{"formula": "a-InGaZnO4 with OH coverage of 6.9 nm⁻²", "case": "surface O atom (bonded to H, Ga and In; donating an H bond to O; 2.7 Å below the surface's top heavy atom)", "xc": "r²SCAN ΔSCF on r²SCAN+rVV10 geometries", "remark": "its lab check passed, but had no case like this; one small patch, and a learned potential made the glass; the surface is metastable, as it has a lower form", "O 1s core-electron binding energy (CEBE) relative to vacuum after calibration to a single measured line [eV]": 535.99, "XPS chemical shift of O 1s from the substrate component [eV]": 1.44, "O 1s XPS shift due to initial-state effects, measured from the substrate's own peak [eV]": 0.50, "final-state component of the O 1s CLS (referenced to the substrate line) [eV]": 0.94}
{"formula": "amorphous 5:1:3 indium-gallium-zinc oxide", "case": "Zn atom (bonded to 4 O; 3.95 Å from the defect) at an O vacancy (charge +2; the missing O was bonded to 4 In; nearest metals In at 2.2 Å, In at 2.4 Å, In at 2.4 Å, In at 2.4 Å and Zn at 3.6 Å)", "xc": "LAK on r²SCAN geometries", "remark": "such values missed their lab check; a learned potential made the glass", "nuclear quadrupole coupling constant C_Q of ⁶⁷Zn [MHz]": -23.8}
{"formula": "CO adsorbed on Co-precovered (2.7 nm⁻²) Si-terminated CoSi2(111)", "case": "slab cell with a surface area of 1.12 nm²", "xc": "optB88-vdW//rev-vdW-DF2", "remark": "the same calculation in rev-vdW-DF2 missed its lab check on clean surfaces; the program warned about an electronic state", "ΔE_ads (negative for stable adsorption) [eV]": -2.06, "change in adsorption energy relative to the clean surface (positive = weaker binding) [eV]": -0.61}
{"formula": "the reaction cyclo[CH2CH2CH2CH2CH]* → cyclo[CH2CH2CH2CHCH]* + H* on Si-terminated TiSi(210) (axes b < c < a)", "xc": "harmonic transition-state theory on rev-vdW-DF2", "remark": "this method missed its lab check on barriers", "log10(k1/s⁻¹), forward step, T = 200 °C": 8.8, "log10(k1/s⁻¹), forward step, T = 300 °C": 9.5, "log10(k1/s⁻¹), forward step, T = 400 °C": 10.0, "log10 of the backward rate constant in site⁻¹ s⁻¹ at 300 °C and unit coverages": 9.5}
{"formula": "adsorbed SiIOC(CH3)(CHC(CH3)(O)) on IrSi(011) (Si termination, lattice parameters b < a < c)", "xc": "optB88-vdW//rev-vdW-DF2", "remark": "the same calculation in rev-vdW-DF2 missed its lab check", "E_f vs. CH4(g), H2O(g), SiH4(g), HI(g) and H2(g) [eV]": 0.65}
{"formula": "gas-phase reaction BF3(NHMe2) → BF3 + HNMe2", "xc": "a collision-limit estimate on PBE0-D3(BJ)", "remark": "not checked against measurements", "maximum possible log10 k∞ at 200 °C, k∞ in s⁻¹": 5.9, "maximum possible log10 k∞ at 300 °C, k∞ in s⁻¹": 8.1, "maximum possible log10 k∞ at 400 °C, k∞ in s⁻¹": 9.6}
{"formula": "gaseous CHF2⁻", "case": "singlet, anion of: difluoromethyl radical", "xc": "ωB97X-D3(BJ)", "zero-point vibrational energy [eV]": 0.458}
{"formula": "the transition state of the gas-phase addition Nb((CH3)3CN)(N(CH3)2)3 + SiH4 → Nb((CH3)3CNH)(N(CH3)2)3(SiH3)", "case": "singlet path", "xc": "ωB97X-D3(BJ)", "imaginary frequency magnitude [cm-1]": 1471, "bond length d_Nb–H of the additional bond between the two reacting species [Å]": 1.91, "Nb-H MBO (additional reactant–reactant bond)": 0.25, "q_Hirshfeld (first reactant fragment) [e]": 0.14}
{"formula": "SrPd2Bi2", "sg": "P4/nmm", "case": "r2SCAN structure", "xc": "HSE06 + Boltzmann transport with a constant mean free path", "remark": "the same calculation in r2SCAN missed its lab check; without dispersion, so weakly bound layers or chains may lie too far apart; so anisotropic that a polycrystal's value can lie far from the mean", "effective carrier density derived from the magnitude of the averaged Hall coefficient at 295 K [×10²² cm⁻³]": 2.14, "Hall mobility μH at 295 K per nanometer of mean free path [cm2/V·s]": 1.47}
{"formula": "a-Al2O3 with OH coverage of 7.2 nm⁻²", "case": "Br atom (bonded to Si; Br-Si 2.40 Å; one of 2 alike) of intact adsorbed SiBr4, adsorbate coverage of 0.90 per nm²", "xc": "r²SCAN ΔSCF on r²SCAN+rVV10 geometries", "remark": "not checked against measurements; one small patch, and a learned potential made the glass; the surface is metastable, as it has a lower form; at best metastable, as a reacted form is lower", "EB(Br 3d5/2) − EB(Br 3d5/2, Br bonded to Si in SiBr4 gas) [eV]": -2.66, "Br 3d5/2 CLS in the initial-state approximation, relative to Br bonded to Si in isolated SiBr4 molecules [eV]": -1.82, "final-state component ΔE_final of the Br 3d5/2 shift from Br bonded to Si in SiBr4 gas [eV]": -0.84}
{"formula": "AlOF (amorphous)", "case": "ligand transfer F* + BCl3 → Cl* + BFCl2, which hands Cl to a top Al atom (originally bonded to 4 F and 2 O), 1.39 nm² slab cell", "xc": "rev-vdW-DF2//r²SCAN+rVV10", "remark": "r2SCAN+rVV10 missed its lab check on barriers; a lower path may exist; much of the barrier may be the way back from a partly reacted state; one site of one small amorphous model; the barrier may be largely the molecule's release from another site; the starting site has a lower form", "reaction barrier with respect to the adsorbed reactant [eV]": 0.36, "transition-state energy relative to the separated reactants [eV]": 0.02, "backward barrier from the adsorbed product state [eV]": 0.77, "overall energy barrier, desorption included (largest energy rise from any state to any later state) [eV]": 0.51}
{"formula": "gaseous CH⁻", "case": "triplet, anion of: methylidyne", "xc": "r²SCAN-D4//ωB97X-D3(BJ)", "remark": "the singlet is spin-contaminated, so the true gap is probably about twice this", "singlet–triplet electronic energy gap (ES − ET) [eV]": 0.26}
{"formula": "extra Mg atom in fluorosilicate glass (SiOF) with 7% F", "case": "εF = Eg/2, referenced to the VBM", "xc": "PBEsol on r²SCAN geometries", "remark": "not checked against measurements; the glass is a bond-switching model", "minimum-energy charge state q [e]": 2}
{"formula": "aqueous cleavage of the Si-O bond of Si(OH)2(O⁻)-OSiH3 (a cluster model of SiO2 in an alkali) by water (helped by H3PO4)", "case": "3 additional explicit water molecules, 1 M etchant, associative pathway, not the lowest path found", "xc": "PBE0-D3(BJ)/SMD//B3LYP-D4", "remark": "this method missed its lab check", "Gibbs free energy of activation ΔG‡ at 25 °C for the greatest climb from the reactants or any previously reached minimum [kJ/mol]": 68.5}
{"formula": "a-Si3N4 with an areal density of 4.3 per nm² for NH2 and 4.3 per nm² for NH", "case": "bis(ethylcyclopentadienyl)ruthenium adsorbed on a full inhibitor layer of 1,2,4-triazole (bound by triazole + NH2* → C2H2N3* + NH3; 3.4 per nm²), in-plane cell area 1.16 nm²", "xc": "transition-state theory on optB88-vdW//r²SCAN+rVV10", "remark": "not checked against measurements; one patch of a glass that a learned potential made; the slab has a lower form; with estimated vibrations", "Arrhenius activation energy of molecular desorption at 250 °C [eV]": 0.98, "log10(k_des/s⁻¹) for molecular desorption at 150 °C": 6.6, "log10(k_des/s⁻¹) for molecular desorption at 250 °C": 8.8, "log10(k_des/s⁻¹) for molecular desorption at 350 °C": 10.3}
{"formula": "gas-phase reaction Bi(NiPr2)3 → BiH(NiPr2)2 + iPrN=CMe2", "xc": "transition-state theory on PBE0-D3(BJ)", "remark": "not checked against measurements", "lg(k∞/s⁻¹) at T = 200 °C": -5.7, "lg(k∞/s⁻¹) at T = 300 °C": -2.4, "lg(k∞/s⁻¹) at T = 400 °C": -0.1}